Computed values

ωB97M-V/SMD//B3LYP-D4 run on Si-N bond scission by aqueous HCl in Si(NH2)2F-NHSiH3 (a model cluster for Si3N4), associative mechanism, 3 additional explicit waters, preformed etchant complex at 1 mol/L (remark: this method missed its lab check; probably overstates the barrier, as another protonated group would leave first; ωB97M-V's Si-N barriers are far below those from measured etch rates) finished: Δ‡G at 25 °C (greatest increase from the reactants or any preceding local minimum, counting those off the path) = 115.0 kJ/mol, log10 of the reaction rate per bond in 1/s from the Eyring equation at 25 °C with the preassociated etchant complex at 1 M = -7.3
DLPNO-CCSD(T)/CBS//B3LYP-D4 plus ωB97M-V/SMD solvation run on reaction of the F⁻ ion with Si(SiH3)2(OH)-H (a cluster model of Si) in water that breaks the Si-H bond, 3 additional explicit water molecules, 1 M etchant, associative mechanism (remark: this method missed its lab check) finished: Δ‡G at 25 °C (greatest increase from the reactants or any preceding local minimum) = 94.1 kJ/mol, base-10 logarithm of the per-bond Eyring rate in s⁻¹ at 25 °C and an etchant concentration of 1 mol L⁻¹ = -3.7
r2SCAN-D4/SMD//B3LYP-D4 run on the aqueous cleavage of the Si-O bond of Si(OH)2-O in the ring Si(OH)2O(Si(OH)2O) (a cluster model of strained SiO2) by HF, 3 further explicit waters, etchant at 1 mol/L, associative path (remark: this method missed its lab check) finished: Δ‡G at 25 °C (greatest increase from the reactants or any preceding local minimum) = 18.0 kJ/mol, base-10 logarithm of the per-bond Eyring rate in s⁻¹ at 25 °C and an etchant concentration of 1 mol L⁻¹ = 9.6
r2SCAN-D4/SMD//B3LYP-D4 run on HF attack on cluster-modeled low-k organosilicate (Si(OSiH3)(OH)2-CH3) in water with Si-C bond rupture, 3 additional explicit water molecules, 1 M etchant, associative mechanism (remark: this method missed its lab check) finished: Δ‡G at 25 °C (greatest increase from the reactants or any preceding local minimum) = 146.2 kJ/mol, base-10 logarithm of the per-bond Eyring rate in s⁻¹ at 25 °C and an etchant concentration of 1 mol L⁻¹ = -12.8